Simulation summary

[r²SCAN] SiC [P63mc], 6H polytype, in shear on (10-10) along [-12-10], other stresses relaxed: strain along the plane normal under 1.4% shear = 0.0 %, strain along the plane normal under 3.5% shear = 0.1 %, strain along the plane normal under 7% shear = 0.4 %, strain along the plane normal under 10.5% shear = 0.8 %, strain along the plane normal under 14% shear = 1.4 %, strain along the plane normal under 17.5% shear = 2.1 %
[r²SCAN] cobalt aluminide (CoAl) [#221], in biaxial tension in (110), equal strains in the plane, free along its normal (remark: run without spin, though a magnetic state lies lower at the highest stress): εzz at εxx = εyy = 12% = -7.2 %, εzz at εxx = εyy = 13.1% = -8.2 %, εzz at εxx = εyy = 14% = -9.1 %, εzz at εxx = εyy = 15% = -10.2 %, εzz at εxx = εyy = 16% = -11.4 %
[r²SCAN] GaSb [F-43m], in shear on (111) along [1-10], other stresses relaxed: strain along the plane normal under 1.4% shear = 0.0 %, strain along the plane normal under 3.5% shear = 0.0 %, strain along the plane normal under 7% shear = 0.1 %, strain along the plane normal under 10.5% shear = 0.3 %, strain along the plane normal under 14% shear = 0.4 %, strain along the plane normal under 17.5% shear = 0.5 %
[r²SCAN] ruthenium metal (Ru) [#225], in shear on (111) along [1-10], other stresses relaxed (remark: past the first instability in r2SCAN): strain along the plane normal under 10.5% shear = 0.5 %, strain along the plane normal under 14% shear = 0.9 %, strain along the plane normal under 17.5% shear = 1.4 %, strain along the plane normal under 21% shear = 2.0 %, strain along the plane normal under 24.5% shear = 2.6 %
[r²SCAN] niobium trialuminide (NbAl3) [#139], D022 structure, in biaxial tension in (110), equal strains in the plane, free along its normal: εzz at εxx = εyy = 0.8% = -0.2 %, εzz at εxx = εyy = 2% = -0.5 %, εzz at εxx = εyy = 4% = -0.9 %, εzz at εxx = εyy = 6% = -1.2 %, εzz at εxx = εyy = 8% = -1.6 %, εzz at εxx = εyy = 10% = -1.9 %
[r²SCAN] AlAs [F-43m], in shear on (001) along [100], other stresses relaxed: strain along the plane normal under 1.4% shear = 0.0 %, strain along the plane normal under 3.5% shear = 0.1 %, strain along the plane normal under 7% shear = 0.4 %, strain along the plane normal under 10.5% shear = 1.0 %, strain along the plane normal under 14% shear = 1.8 %, strain along the plane normal under 17.5% shear = 2.7 %
[r²SCAN] germanium (Ge) [#227], ordered substitutional alloy with Ga occupying 1/16 of the Ge sites, neutral Ge15Ga cell of symmetry F-43m, in shear on (111) along [11-2], other stresses relaxed: strain along the plane normal under 1.4% shear = 0.0 %, strain along the plane normal under 3.5% shear = -0.1 %, strain along the plane normal under 7% shear = 0.0 %, strain along the plane normal under 10.5% shear = 0.0 %, strain along the plane normal under 14% shear = 0.0 %, strain along the plane normal under 17.5% shear = 0.0 %